First-principles data

| Crystal | Space group | System | Theory | Remark | Result |
|---|---|---|---|---|---|
| orthorhombic Rb3AgF4 | Immm, No. 71 | - | vdW-DF3-opt2 | - | electron effective mass m* 0.65 m_e |
| tetragonal AgNi2VS4 | P-42m, No. 111 | uniaxial ε_[110] = +2.4%, ε_⊥ = 0 | HSE | doubtful | calculated bandgap 1.3 eV |
| rhombohedral Na2YInI6 | R3, No. 146 | - | SCAN+rVV10 | - | cell volume per atom 40 Å³ per atom |
| MgGe2S2Se | I4/mmm | - | GGA-PBEsol | without LO-TO splitting | highest Γ-point phonon frequency 227 cm⁻¹ |
| La3ScS | Pm-3m | - | GGA-PBEsol | - | bulk modulus K 51 GPa |
| trigonal Cd3Ga3Te2SeI3 | P31m, No. 157 | - | r2SCAN+D3(BJ) | - | formation energy -0.5 eV/atom |
| cubic MgRhPdZn | F-43m, No. 216 | - | rSCAN | - | calculated bandgap 0.0 eV |
| tetragonal NaCa2BiO | P4/mmm, No. 123 | - | HSE | - | calculated lowest direct band-gap energy E_dir 1.325 eV |